First-principles data

| Formula | Space group | Case | Method | Remark | E_vac − EF [eV] |
|---|---|---|---|---|---|
| AuCuIn | - | (001) surface slab, ~14 Å thick, indexed on the ordered crystal's axes, outermost In replaced by Pd | DFT (PBEsol) | - | 5.15 |
| AgCu4Al2(100) surface | No. 139 | 4.5 Å thick | DFT (PBEsol) | - | 4.30 |
| Rh3Cu(100) surface | No. 139 | 7.5 Å thick | hybrid DFT (HSE06) | - | 5.06 |
| Cu2Bi2O2SSe | P4mm | sheet, 3 layers | SOGGA | doubtful | 6.01 |
| TiAu2Cu(110) surface | No. 123 | 6.3 Å thick | BEEF-vdW | - | 4.63 |
| Hf2ZrS4Se2 | - | Sc at the Zr position (Sc_Zr) in a sheet, 1 in every 4 substituted | DFT (PBEsol) | doubtful | 6.35 |
| MoPt2Si2Ge(010) surface | No. 26 | 9.3 Å thick | DFT (PBEsol) | - | 4.24 |
| TaAuAg | - | (110) surface slab, ~8 Å thick, outermost Ag replaced by Mg | DFT (PBEsol) | - | 4.38 |
| Ti2Au3(100) surface | No. 129 | 11.8 Å thick | DFT (PBEsol) | - | 4.18 |
| Ti5WZn2 | I4/mmm | (100) surface, 9.0 Å film | r2SCAN+SOC | - | 4.30 |
| La5YAg4(110) surface | No. 123 | 7.9 Å thick | DFT (r2SCAN) | - | 2.86 |
| Mg3Sc3Pd2Au(10-10) surface | No. 189 | 18.7 Å thick | hybrid DFT (HSE06) | - | 3.38 |
| PtGe2(110) surface | No. 58 | 16.9 Å thick | DFT (PBEsol) | - | 4.38 |
| MgZn2Al2(100) surface | No. 139 | 5.8 Å thick | hybrid DFT (HSE06) | - | 4.11 |
| TiNbWAl | F-43m | (110) surface, 6.7 Å film | DFT (LDA) | - | 4.29 |
| Nb4C2SiGe(11-20) surface | No. 187 | 6.4 Å thick | DFT (PBEsol) | - | 4.01 |